Simulation summary

r2SCAN meta-GGA gives an ordered alloy with Ge substituting for 1 of 8 Al atoms in AlN in No. 186 (hexagonal wurtzite, P3m1-symmetric Al7GeN8 cell with no net charge, stretched along [0001], free of lateral and shear stress) (remark: not checked against measurements; run without spin, though a magnetic state lies lower at the highest stress; earlier instabilities weren't tested) an ideal tensile strength (first maximum of the true stress) of 31.1 GPa, an engineering tensile strain at peak stress of 13.8 % and a Δσ_ideal/σ_ideal(pure host) of -27.2 %. RPBE gives Ir in No. 225 (stretched along [100] with all other stress components relaxed to a constant 4 GPa hydrostatic pressure, stress and strain in excess of their hydrostatic values) (remark: not checked against measurements; in r2SCAN an instability sets in before the peak) an ideal tensile strength (first maximum of the true stress) of 48.2 GPa and an engineering tensile strain at peak stress of 25 %. DFT (PBEsol) gives Cu in No. 225 (tensile loading in the [210] direction, uniaxial stress state) (remark: the same calculation in r2SCAN missed its lab check) an ideal tensile strength (first maximum of the true stress) of 6.32 GPa. r2SCAN meta-GGA predicts that AlNi in No. 221 (tensile loading in the [211] direction, uniaxial stress state) (remark: this method missed its lab check) has an ideal tensile strength (first maximum of the true stress) of 16.8 GPa and a ratio of theoretical strength to Young's modulus (σ_th/E) of 0.075. DFT (PBEsol) gives an ordered alloy with In substituting for 1 of 16 Si atoms in Si in No. 227 (neutral Si15In supercell, space group F-43m, uniaxial tension along [111], all other stress components relaxed) (remark: not checked against measurements; earlier instabilities weren't tested) an ideal tensile strength (first maximum of the true stress) of 16.7 GPa, an engineering tensile strain at peak stress of 17.5 % and a Δσ_ideal/σ_ideal(pure host) of -17.4 %. HSE06 on r2SCAN geometries gives GaAs in No. 216 (uniaxial tension along [100] superimposed on a constant hydrostatic tensile stress of 2 GPa, other stress components relaxed, stress and strain relative to the hydrostatic state) (remark: not checked against measurements; a rough estimate, from a coarse k-mesh) a tensile σ_ideal (estimated at r2SCAN ε_peak) of 20.5 GPa. HSE06 on r2SCAN geometries predicts that InP in No. 216 (uniaxial tension along [100] superimposed on a constant hydrostatic tensile stress of 2 GPa, other stress components relaxed, stress and strain relative to the hydrostatic state) (remark: not checked against measurements) has a tensile σ_ideal (estimated at r2SCAN ε_peak) of 19.7 GPa. RPBE gives Ge in No. 227 (tensile loading in the [100] direction, uniaxial stress state) (remark: the same calculation in r2SCAN missed its lab check) an ideal tensile strength (first maximum of the true stress) of 13.4 GPa.